CoFeO₂ in P3m1, no. 156, +0.75% uniaxial strain along [0001] | DFT-PBEsol (remark: doubtful) | σ_uniaxial (tensile > 0) 0.511 GPa
ordered Ga₀.₇₅Al₀.₂₅As in Cm, no. 8, +4.5% uniaxial strain along [001], other dimensions held | DFT-PBEsol | σ_uniaxial (tensile > 0) 4.939 GPa
GeSi2N4 in Pm, +1.5% uniaxial strain along [010], other dimensions held | DFT-PBE | σ_uniaxial (tensile > 0) 6.812 GPa
Cu₂LiP₂ in I4/mmm, no. 139, -1.2% uniaxial strain along [001] | DFT-PBE (remark: doubtful) | σ_uniaxial (tensile > 0) -1.841 GPa
CuAgO in Cmme, no. 67, +1.2% uniaxial strain along [001] | DFT-PBE (remark: doubtful) | σ_uniaxial (tensile > 0) -0.006 GPa
GaIn₂Sb₃ in Imm2, no. 44, +3.6% uniaxial strain along [100], other dimensions held | DFT-PBEsol | σ_uniaxial (tensile > 0) 2.576 GPa
GaCuSe₂ in P4/mmm, no. 123, -1.5% uniaxial strain along [001] | DFT-PBEsol (remark: doubtful) | σ_uniaxial (tensile > 0) -2.967 GPa
ordered Hf₀.₅Ti₀.₅O₂ in C2/m, no. 12, +3% uniaxial strain along [010], other dimensions held | DFT-PBEsol | σ_uniaxial (tensile > 0) 8.449 GPa
ordered Si₀.₁₂₅Ge₀.₈₇₅ in P3m1, no. 156, -4.5% uniaxial strain along [0001] | DFT-r2SCAN | σ_uniaxial (tensile > 0) -7.910 GPa
Pd₃Mg in Cmmm, no. 65, -2.4% uniaxial strain along [001] | DFT-PBE | σ_uniaxial (tensile > 0) -2.154 GPa
LiMg2 in P-3m1, +0.75% uniaxial strain along [11-20] | MEAM (force field) | σ_uniaxial (tensile > 0) 0.256 GPa
ordered In₀.₅Ga₀.₅Sb₀.₇₅P₀.₂₅ in R3m, no. 160, +4.5% uniaxial strain along [11-20] | r2SCAN+D4 | σ_uniaxial (tensile > 0) 2.885 GPa
AlGa₂Sb₃ in Imm2, no. 44, +3% uniaxial strain along [100] | DFT-PBE | σ_uniaxial (tensile > 0) 2.011 GPa
Zn₅MgO₆ in P3m1, no. 156, -2% uniaxial strain along [1-100] | DFT-PBEsol (remark: doubtful) | σ_uniaxial (tensile > 0) -2.259 GPa
Ni₂Pd in Immm, no. 71, +0.75% uniaxial strain along [001] | DFT-PBE (remark: doubtful) | σ_uniaxial (tensile > 0) 0.949 GPa
Sn5Ge3Si4 in P3m1, -3% uniaxial strain along [1-100] | DFT-PBEsol | σ_uniaxial (tensile > 0) -2.141 GPa